DFT results

r2SCAN molecular dynamics predicts that one impact of a neutral 25 eV Ar atom on Si(100)(2×1)-Cl, one Cl per dimer atom, with F substituted for Cl at 6.8 nm⁻² (along the normal, straight-in line passing 1.31 Å from Si (z = −2.5 Å) and 0.63 Å from Si (z = −3.8 Å), z from the top, slab at 0 K, depth convention positive below the host's highest atom) (remark: one trajectory, not a mean) has a kinetic energy of the projectile (at 37.3 fs) of 22.09 eV, a kinetic energy of the projectile (at 43.5 fs) of 19.33 eV, a kinetic energy of the projectile (at 54.5 fs) of 12.22 eV, a kinetic energy of the projectile (at 72.4 fs) of 4.26 eV, a kinetic energy of the projectile (at 223.1 fs) of 0.41 eV and a kinetic energy of the projectile (at 373.1 fs) of 0.16 eV.